First-principles data

Calculations on Yb2CCl2 in #164 with DFT (PBEsol) yield an energy to lift an f electron into the empty bands, in the Hubbard-I limit of 6.0 eV.

Calculations on LaSmSb in #139 with DFT (PBEsol) yield an energy to lift an f electron into the empty bands, in the Hubbard-I limit of 5.0 eV.